Simulation summary

We ran PBE on HfHgGa (space group P-6m2, hexagonal) and found that its density is 12.74 g/cm³, its mean distance to the nearest neighbour is 2.803 Å, its lattice constant a is 4.598 Å, its lattice constant c is 3.194 Å and its mean distance from the Hg site to its 3 nearest neighbours is 2.655 Å.
When rock-salt TiN (space group Fm-3m) (+1% biaxial strain in the (110) plane) is calculated with MEAM (force field) (remark: without LO-TO splitting), the highest zone-center phonon frequency is 544 cm⁻¹.
When K3Ag3Bi2 (space group P-6m2, hexagonal) is calculated with PET-OMAD-S (machine-learned potential), the volume is 30.3 Å³ per atom.
When Cd3SSeTe (space group Imm2, orthorhombic) (under biaxial strain of -1% in the (001) plane) is calculated with Stillinger-Weber (force field), the energy relative to the unstrained cell is 1.419 meV/atom and the mean in-plane stress, positive in tension is -0.812 GPa.